Computed values

The S-Si pair (SO–SiHf) in monoclinic HfO2 in P21/c (charge +1, spin 1/2, on the O site with 4 Hf at a mean 2.20 Å, about C1 symmetry, nucleus: S with 1 Si at 2.18 Å, 1 O at 2.35 Å and 3 Hf at 2.57 to 2.76 Å, part of the defect and with the most spin) was studied in PBEsol on HSE06 geometries (remark: this charge is never the stable one), where its spin density integrated over the atom's Voronoi cell equals 0.447 electrons. Within PBEsol on HSE06 geometries, the Cl-La pair (ClO–LaZr) in monoclinic ZrO2 (charge -1, spin 1/2, on the O site with 3 Zr at a mean 2.09 Å, about C1 symmetry, nucleus: Zr with 7 O at 2.05 to 2.28 Å, 5.57 Å from the atom with the most spin) is found to have a spin density integrated over the atom's Voronoi cell of 0.008 electrons. A Ta substitutional on Si (TaSi) in 4H-SiC (4H polytype, charge -1, spin 1, on the quasi-cubic site of Si, about C3v symmetry, nucleus: Si with 4 C at 1.83 to 1.90 Å, 3.14 Å from the atom with the most spin, mean of 6 alike) was studied in r2SCAN on HSE06 geometries, where its spin density integrated over the atom's Voronoi cell equals 0.023 electrons.